According to RPBE on rescaled r2SCAN geometries, B trapped at a vacancy of Al in Ni2Al3 (space group P-3m1) (the lowest of the inequivalent Al sites) (remark: not checked against measurements; the lowest interstitial has a host atom off its site, which may take a high barrier to reach; in the undisturbed crystal it would dissolve less, bind to vacancies more strongly and perhaps move faster) has a log₁₀(N_vac/N_host) for a trapped B fraction of 0.5 at T = 100 °C of -33.3, a log₁₀(N_vac/N_host) for a trapped B fraction of 0.5 at T = 400 °C of -18.4 and a log₁₀(N_vac/N_host) for a trapped B fraction of 0.5 at T = 800 °C of -11.5.

According to r2SCAN+rVV10 on rescaled r2SCAN geometries, the V_Al–B complex in hexagonal Ti2AlN (space group P6_3/mmc) (remark: not checked against measurements) has a log₁₀(N_vac/N_host) for a trapped B fraction of 0.5 at T = 100 °C of -27.8, a log₁₀(N_vac/N_host) for a trapped B fraction of 0.5 at T = 400 °C of -16.3 and a log₁₀(N_vac/N_host) for a trapped B fraction of 0.5 at T = 800 °C of -11.0.

At the r2SCAN+rVV10 on rescaled r2SCAN geometries level, the V_Zr–B complex in cubic zirconium carbide (ZrC) (space group Fm-3m) (remark: not checked against measurements; the lone vacancy reconstructs, with host C displaced off the lattice sites) shows a log₁₀(N_vac/N_host) for a trapped B fraction of 0.5 at T = 100 °C of -57.6, a log₁₀(N_vac/N_host) for a trapped B fraction of 0.5 at T = 400 °C of -32.1 and a log₁₀(N_vac/N_host) for a trapped B fraction of 0.5 at T = 800 °C of -20.3.

According to PBEsol on rescaled r2SCAN geometries, the V_Ta–B complex in hexagonal Ta2AlC (space group P6_3/mmc) (remark: not checked against measurements; the lowest interstitial has a host atom off its site, which may take a high barrier to reach; in the undisturbed crystal it would dissolve less, bind to vacancies more strongly and perhaps move faster; a site further from the vacancy may bind it more) has a log₁₀(N_vac/N_host) for a trapped B fraction of 0.5 at T = 100 °C of -9.3, a log₁₀(N_vac/N_host) for a trapped B fraction of 0.5 at T = 400 °C of -5.7 and a log₁₀(N_vac/N_host) for a trapped B fraction of 0.5 at T = 800 °C of -4.1.

According to RPBE on rescaled r2SCAN geometries, the V_Si–B complex in cubic cobalt monosilicide (CoSi) (space group P2_13) (remark: not checked against measurements) has a log₁₀(N_vac/N_host) for a trapped B fraction of 0.5 at T = 100 °C of -49.9, a log₁₀(N_vac/N_host) for a trapped B fraction of 0.5 at T = 400 °C of -28.3 and a log₁₀(N_vac/N_host) for a trapped B fraction of 0.5 at T = 800 °C of -18.2.